Simulation summary

PBEsol run on ordered Cs0.75Rb0.25NaSe0.5Te0.5 in I4mm finished: cell volume per atom = 35.2 Å³/atom
OFR2 run on HfZrNbN3 in P63mc finished: DOS near EF (about ±0.4 eV) = 0.237 states/eV per atom
r²SCAN run on ThCr2Si2-type SrCo2Si2 finished: lowest optical-branch frequency at the BZ center (negative for an imaginary mode) = 153.9 cm-1
PBEsol run on HgTl2SnBr4 in C2/m finished: ΔHf = -0.76 eV atom⁻¹
r2SCAN+D3(BJ) run on ordered Mg0.75Cd0.25O in Pmmm finished: lowest optical-branch frequency at the BZ center (negative for an imaginary mode) = 125.1 cm-1, orientationally averaged electronic relative permittivity εr,∞ = 3.553, directionally averaged long-wavelength refractive index = 1.885
WC run on Heusler FeCo2Ge, +1.2% axial strain in the [110] direction finished: net magnetization = 1.36 Bohr magnetons per atom; vs measured: unstrained FeCo2Ge (Fm-3m): saturation moment per atom 1.39 μB (at 4.2 or 5 K)
r²SCAN run on CaRhAlSi2 in I-4m2 finished: DOS near EF (about ±0.2 eV) = 0.282 states/eV per atom
PET-OMat-S (machine-learned potential) run on HfIrCu in Cmcm, biaxial ε∥ = +0.8%, (010) plane (remark: without LO-TO splitting) finished: highest optical phonon frequency at Γ = 230 cm-1
PBEsol run on B1 lead monotelluride, +3.6% axial strain in the [111] direction (remark: doubtful) finished: orientationally averaged electronic relative permittivity εr,∞ = 29.82, directionally averaged long-wavelength refractive index = 5.461; vs measured: unstrained PbTe (Fm-3m): electronic permittivity 32, refractive index 5.5 (infrared)
GW (G0W0 from r2SCAN) run on Zr2TiGeO8 in C222 finished: calculated minimum vertical band gap = 4.862 eV
MACE-MPA-0 (machine-learned potential) run on ordered Ba0.5Ca0.5AgAs0.5P0.5 in C2/m finished: ΔHf = -0.75 eV atom⁻¹
PET-OMAD-S (machine-learned potential) run on ReAlGe in P4/nmm finished: compression modulus = 190 GPa
PET-OMat-S (machine-learned potential) run on PbSn3Se2S2 in Cmmm finished: shear modulus (VRH average) = 23.71 GPa, Hill Young's modulus EH = 60.92 GPa, highest zone-center phonon frequency of the computed cell = 186.6 cm-1, isotropic Poisson ratio (VRH) = 0.284, longitudinal wave velocity of the polycrystalline aggregate = 3.609 km/s, polycrystalline transverse sound velocity = 1.980 km/s
LDA run on AlB2-type ZrB2 in P6/mmm (remark: without LO-TO splitting) finished: highest optical phonon frequency at Γ = 799 cm-1
r²SCAN run on MgHfIrIn in F-43m (remark: without LO-TO splitting) finished: highest optical phonon frequency at Γ = 266 cm-1
HSE06+BSE run on Na4H2ClBr in P2/m, under 6 GPa finished: Eb^exc of the direct-exciton ground state = 0.730 eV, EX (lowest bright state) = 4.478 eV, n at 589 nm including e–h interaction = 1.971